DFT results

Q: What does r2SCAN+rVV10 give for CaLa2YSe4 (space group P2/m)?
A: The imaginary dielectric function ε$_2$ (interband only) at 3 eV is 1.1 and the imaginary dielectric function ε$_2$ (interband only) at 5 eV is 6.9.

Task: estimate the r2SCAN+U+rVV10 result for C$_{10}$H$_{14}$MnO$_{12}$ (space group C2/c).
Answer: E_above_hull 245 meV per atom and theoretical density 1.90 g/cc

Q: What does DFT-r2SCAN give for NdIrSi$_3$ (space group I4mm)?
A: The reflectivity (450 nm) is 51 %, the reflectivity (550 nm) is 53 %, the reflectivity (633 nm) is 55 % and the reflectivity (650 nm) is 56 %.

Q: What does DFT-r2SCAN give for Ca$_2$Au$_3$ZnGe$_4$ (space group P$\bar{4}$m2)?
A: The distance between the nearest gold and germanium atoms is 2.49 Å, the distance between the nearest zinc and germanium atoms is 2.60 Å and the distance between the nearest calcium and germanium atoms is 3.21 Å.

Task: estimate the DFT-r2SCAN result for ZrTi$_2$ZnC (space group P4/mmm).
Answer: real dielectric function ε$_1$(633 nm) 9.3 and dielectric loss factor ε″ at 633 nm wavelength 20

Q: What does DFT-r2SCAN give for MnRuPtZn (space group F$\bar{4}$3m)?
A: The formation energy from the elements is -0.36 eV atom⁻¹.

Q: What does DFT-r2SCAN give for Gd$_4$Cu$_2$O (space group I4/mmm)?
A: The mean Bader effective charge Q$_B$ of Gd is 1.28 e, the mean Bader effective charge Q$_B$ of Cu is -1.82 e and the mean Bader effective charge Q$_B$ of O is -1.47 e.

Task: estimate the DFT-r2SCAN result for Zr6RhAs2 (space group P-62m).
Answer: formation energy from the elements -0.89 eV atom⁻¹